| Formula | Symmetry | System | Method | Result |
|---|---|---|---|---|
| GeSSe | P3m1 | sheet, 2 layers | PBE+D3(BJ) | cleavage energy Ecl 0.38 J/m² |
| ZrTi₂N₂O(110) surface | #107 | film thickness 8.7 Å | r2SCAN meta-GGA | electronic density of states near the Fermi level (within about 0.2 eV) 0.496 states/eV per atom |
| ordered In₀.₅Ga₀.₅S₀.₅Se₀.₅ | #156 | neutral indium-site vacancy (next to 1 In and 3 S), 48-atom supercell, referenced to the pure elements | PBE+D3(BJ) | defect formation energy 2.52 eV |
| CdPtF₆ | #148 | gallium dopant on a cadmium site, 1 in every 4 substituted | LAK | largest single-site spin moment (m_max) 0.799 μ_B |